formula & space group & system & method & remark & result \\
\hline
Ge2Si3 & P63/mmc & - & PET-OMat-S (machine-learned potential) & - & volume 19.0 Å³/atom \\
monoclinic Ca2SeS2 & C2/m, No. 12 & - & GGA-PBEsol & - & direction-averaged hole mass mh (harmonic mean) 0.564 m_0 \\
V3Mn2Fe & P4/mmm & - & LDA & - & magnetization M 0.06 μ_B/atom \\
monoclinic ZnPt2Si2 & C2/m, No. 12 & - & HSE & - & Debye temperature ΘD from the average sound velocity 336.0 K \\
orthorhombic WGe5C6 & C222, No. 21 & at 12 GPa & AM05 & - & electronic density of states near the Fermi level (within about 0.4 eV) 0.327 states/eV per atom \\
orthorhombic Rb3KI4 & Cmmm, No. 65 & -2% biaxial strain in the (001) plane & SCAN+rVV10 & - & energy relative to the unstrained structure 2.921 meV atom⁻¹; avg. in-plane stress (+ = tension) -0.499 GPa \\
Ru2Pt & P-62m & on the lattice of Ru2Ni & HISS & - & calculated bandgap energy 0.00 eV \\
Hf2NbZn & P4/mmm & - & rSCAN & - & volume 18.8 Å³/atom \\
rhombohedral Ba2HgO3 & R-3m, No. 166 & - & GGA-PBEsol & - & direction-averaged hole mass mh (harmonic mean) 1.576 m_0; shear modulus (VRH average) 12.05 GPa; E_Hill 33.95 GPa; elastic modulus C11 78.80 GPa; elastic modulus C12 44.19 GPa \\
monoclinic Cs2CaCd2Se4 & C2/m, No. 12 & - & r²SCAN & without LO-TO splitting & top zone-centre optical mode 214 1/cm \\
trigonal KGeO6I & P312, No. 149 & -1.2% uniaxial strain along [1-100] & MACE-MPA-0 (machine-learned potential) & - & energy relative to the unstrained structure 0.954 meV atom⁻¹; uniaxial stress (+ tensile, − compressive) -1.630 GPa \\
tetragonal MgZn2O3 & I-4m2, No. 119 & at 8 GPa & PET-OMat-S (machine-learned potential) & - & volume 11.6 Å³/atom \\